First-principles data

Formula; Symmetry; Case; Functional; Remark; Result
Cu4Ag2Al9; C2/m, monoclinic; +1.5% [010] uniaxial strain, lateral dimensions fixed; DFT-r2SCAN; -; "density of states N(E) averaged over approximately EF ± 0.4 eV 0.302 states/eV per atom; elastic strain energy 1.843 meV atom⁻¹; uniaxial stress (tension positive) 2.772 GPa"
In2Al6N5As3; P3m1, trigonal; -; WC; -; density of states N(E) averaged over approximately EF ± 0.4 eV 0.157 states/eV per atom
Ag3Rh3Co6Al4; Cm; -; DFT-r2SCAN; -; "density of states N(E) averaged over approximately EF ± 0.4 eV 0.541 states/eV per atom; degree of spin polarisation around EF -43.89 %; maximum spin magnetic moment on a single atom 2.048 Bohr magnetons"
Ga2Al4As3N3; P3m1, trigonal; -; vdW-DF-C09; -; density of states N(E) averaged over approximately EF ± 0.4 eV 0.095 states/eV per atom
Co6PtPd; Cm, monoclinic; -; DFT-PBEsol; -; "density of states N(E) averaged over approximately EF ± 0.4 eV 1.115 states/eV per atom; degree of spin polarisation around EF -62.50 %; maximum spin magnetic moment on a single atom 1.787 Bohr magnetons"
Ti5CrN6; C2/m, monoclinic; -; DFT-HSE06; not the ground state; "density of states N(E) averaged over approximately EF ± 0.4 eV 0.256 states/eV per atom; degree of spin polarisation around EF -6.12 %; maximum spin magnetic moment on a single atom 2.438 Bohr magnetons"
NbPdSi; Pnma, orthorhombic; -; DFT (LDA); -; density of states N(E) averaged over approximately EF ± 0.4 eV 0.575 states/eV per atom
Sc4Ni6SiGe; P-3m1, trigonal; uniaxial strain ε = -1.6% along [11-20]; DFT-r2SCAN; -; "density of states N(E) averaged over approximately EF ± 0.4 eV 0.553 states/eV per atom; elastic strain energy 2.787 meV atom⁻¹; uniaxial stress (tension positive) -4.083 GPa"
NbSn4S8Se2; P3m1, trigonal; strained +3% in shear between [11-20] and [0001]; rev-vdW-DF2; -; "density of states N(E) averaged over approximately EF ± 0.4 eV 0.181 states/eV per atom; elastic strain energy 0.726 meV atom⁻¹; tangential stress 0.334 GPa"
Ni2PdAuSn2; P4/nmm, tetragonal; -; DFT-HSE06; -; density of states N(E) averaged over approximately EF ± 0.4 eV 0.422 states/eV per atom
RuCrSb2; Pmc21; spins parallel; AM05; -; "density of states N(E) averaged over approximately EF ± 0.4 eV 0.633 states/eV per atom; degree of spin polarisation around EF 1.95 %; maximum spin magnetic moment on a single atom 2.559 Bohr magnetons"
Sr2VNbO6; C2/m, monoclinic; NSP calculation; DFT-PBEsol; -; density of states N(E) averaged over approximately EF ± 0.4 eV 0.359 states/eV per atom
MoSn2; Fddd, orthorhombic; -; DFT-PBEsol; -; "density of states N(E) averaged over approximately EF ± 0.4 eV 0.516 states/eV per atom; modulus of rigidity (Hill average) 71.60 GPa; modulus of elasticity (Hill average) 181.5 GPa; νH 0.268; polycrystalline P-wave velocity 4.993 km s⁻¹; shear sound speed (polycrystalline) 2.813 km s⁻¹"
HfWO4; I4_1md, tetragonal; in the unit cell of IrWO4; DFT-r2SCAN; -; density of states N(E) averaged over approximately EF ± 0.4 eV 0.372 states/eV per atom
Cu3W13; Amm2, orthorhombic; -; r2SCAN+SOC; -; density of states N(E) averaged over approximately EF ± 0.4 eV 0.632 states/eV per atom
MoWSi4; P4/nmm, tetragonal; under biaxial strain of +2% in the (001) plane; r2SCAN+rVV10; -; density of states N(E) averaged over approximately EF ± 0.4 eV 0.096 states/eV per atom
Fe3In4; C2/m, monoclinic; -; DFT-PBEsol; -; "density of states N(E) averaged over approximately EF ± 0.4 eV 0.831 states/eV per atom; maximum spin magnetic moment on a single atom 2.135 Bohr magnetons"
Mo4ReS9Te; Cm, monoclinic; under biaxial strain of -1.6% in the (001) plane; r2SCAN+D3(BJ); -; "density of states N(E) averaged over approximately EF ± 0.4 eV 0.423 states/eV per atom; degree of spin polarisation around EF 14.19 %; maximum spin magnetic moment on a single atom 0.525 Bohr magnetons"
RuCo2IrRh2Al6; Pmm2, orthorhombic; -; DFT-PBEsol; -; density of states N(E) averaged over approximately EF ± 0.4 eV 0.305 states/eV per atom
Ag2ZnAlTe4; Ama2, orthorhombic; -; DFT-PBEsol; -; "density of states N(E) averaged over approximately EF ± 0.4 eV 0.322 states/eV per atom; total energy with respect to the I-4-ordered phase 9.567 meV atom⁻¹"
NbS2; Pa-3, cubic; -; DFT-r2SCAN; -; density of states N(E) averaged over approximately EF ± 0.4 eV 0.896 states/eV per atom
InCr4NiSe8; F-43m; +2.25% uniaxial strain along [001]; BEEF-vdW; doubtful; "density of states N(E) averaged over approximately EF ± 0.4 eV 0.389 states/eV per atom; degree of spin polarisation around EF 79.81 %; maximum spin magnetic moment on a single atom 3.034 Bohr magnetons"
PtMoO4; P2/c, monoclinic; -; DFT-r2SCAN; -; density of states N(E) averaged over approximately EF ± 0.4 eV 0.391 states/eV per atom
Au7In2Ga2; C2/m, monoclinic; pressure: 10 GPa; DFT-PBEsol; doubtful: the cell's symmetry or starting geometry may have kept it from a lower structure; density of states N(E) averaged over approximately EF ± 0.4 eV 0.258 states/eV per atom